{"compound": "HfO2: the (−111) surface of monoclinic HfO2 with 5 F and 1 H added, and 2 O removed, structure 8475af", "method": "PBEsol", "energy from the start [eV]": -1.68}
{"compound": "Si: the Si(001) surface with 1 N and 1 H added, and 3 Si removed, structure d03ab0", "method": "r2SCAN meta-GGA", "energy from the start [eV]": -1.62}